1. orthorhombic ZrTi2Si2Ge (space group Cmmm), at p = 15 GPa: PBEsol density of states N(E) averaged over approximately EF ± 0.2 eV 0.501 states/eV per atom
2. orthorhombic Ag3In3SnSb (space group Pmm2): PBE (remark: doubtful: it includes the strain energy of another functional's geometry) heat of formation 0.10 eV per atom
3. rutile-type MgF2, biaxially strained by -1% in the (001) plane: PBE ΔE vs. the undeformed cell 1.638 meV per atom, mean biaxial stress (tension positive) -1.823 GPa
4. ZrC (space group Fm-3m), on the lattice of TiC: revPBE density of states N(E) averaged over approximately EF ± 0.2 eV 0.125 states/eV per atom, G_VRH 259.0 GPa, Young's modulus (Voigt–Reuss–Hill average) 667.0 GPa, C11 1101 GPa, C12 235.2 GPa, C44 181.2 GPa [experimental value: unstrained ZrC (B1, Fm-3m): Young's modulus 400 GPa; unstrained ZrC (NaCl type, Fm-3m): shear modulus 165 GPa]